Calculated properties

Q: What does r²SCAN with HSE06 band edges give for Y on Dy's site in Dy2O3 (space group Ia-3) (on the 8a site with 6 O neighbours at a mean 2.28 Å, in the growth that favours it most, with chemical potentials relative to the elements of -0.22 eV for Y and 0 eV for Dy) (remark: the guest's 4f shell is frozen; not checked against measurements)?
A: The defect formation energy at the valence band maximum (q = 0) is -0.02 eV, the defect formation energy at the valence band maximum (q = -2) is 11.29 eV and the energy of defect formation with the Fermi level at the gap centre is -0.02 eV.

Task: estimate the DFT (r2SCAN) result for one impact of a neutral 25 eV H atom on p(2×2)-reconstructed clean Si(100) with buckled dimers (θ$_i$ = 0° from the normal, aim point 0.1 Å off the topmost Si, impact parameter b = 0.10 Å (top Si) and 1.82 Å (Si, 1.4 Å deep), T$_{slab}$ = 0 K) (remark: not checked against measurements; the pseudopotentials make the closest collision's repulsion too low; one trajectory, not a mean; too near zero to tell its sign).
Answer: residual energy change ΔE (relaxed slab and departed species at rest minus unperturbed slab and free projectile) 0.01 eV

Q: What does RPBE//rev-vdW-DF2 give for H abstraction from adsorbed BH$_2$OC(CF$_3$)(CHC(CF$_3$)(O)), giving BHOC(CF$_3$)(CHC(CF$_3$)(O))* + H*, on Cu(111)?
A: The apparent activation energy relative to the gas-phase reactant is 2.20 eV.

Task: estimate the DFT (PBEsol) result for t-ZrO$_2$:Y (P42/nmc) with 6.25% Y on the cation sublattice and 1.56% charge-compensating V_O on the O sublattice (epitaxially strained to the (111) plane of the polar phase at +3% biaxial strain, in its own lowest-energy orientation, single Zr$_{30}$Y$_2$O$_{63}$ SQS) (remark: not checked against measurements; the tetragonal cell is distorted, and is tetragonal only on average).
Answer: ε$_∞$ (mean) 5.37

Q: What does ωB97M-V//ωB97X-D3(BJ) give for the gas-phase dissociation ZnEt(SiMe3)⁻ → Zn(SiMe3) + C2H5⁻ (remark: not checked against measurements; the ion is at best metastable)?
A: The 0 K dissociation energy is 2.71 eV.

Task: estimate the hybrid DFT (HSE06) result for Al on Si's site next to As on Si's site in alpha-quartz SiO2 (space group P3221) (charge +1, spin 1/2, about C1 symmetry, nucleus: O with 1 Si at 1.60 Å and 1 Al at 1.68 Å, 2.77 Å from the atom with the most spin) (remark: HSE06, which gave the structure, may spread the hole too far).
Answer: smallest-magnitude principal value of the ¹⁷O hyperfine tensor 8.05 MHz, principal component of A(¹⁷O) with the second-largest magnitude 8.40 MHz, largest-magnitude principal value of the ¹⁷O hyperfine tensor -31.0 MHz and core-polarization contribution to the ¹⁷O isotropic hyperfine coupling constant 10.9 MHz

Task: estimate the r²SCAN+rVV10 result for a shorted capacitor of tetragonal (P4mm) PbTiO3 (001) between SrO-ended SrRuO3(001) electrodes (17 cation planes thick, ending in TiO2, cubic perovskite SrRuO3 strained to fit the film, abrupt single-domain model, with Sn in place of all the outermost cations at its top interface) (remark: not checked against measurements; carriers spilled into the film in r2SCAN+rVV10, so barriers and fields reflect a pinned band edge, not the interface).
Answer: top electrode (TE) bias at which neither polarisation direction is energetically favoured (first-order approximation) -0.36 V

Q: What does LC-ωPBE-D3(BJ)/SMD//B3LYP-D4 with no outer waters give for the aqueous conversion of [Hf(C3H6NO2)(OH)3(H2O)] (distorted octahedral, singlet, ligand bound by 1 amine N and 1 carboxyl O) to [Hf(C3H7NO2)(OH)4(H2O)] (octahedral, singlet, ligand bound by 1 carboxyl O, protonated at amine N) (balanced by liquid water; ligand, in any protonation state: L-alaninate) (remark: not checked against measurements)?
A: The standard-state Gibbs free energy change (25 °C) is 19.1 kJ mol⁻¹.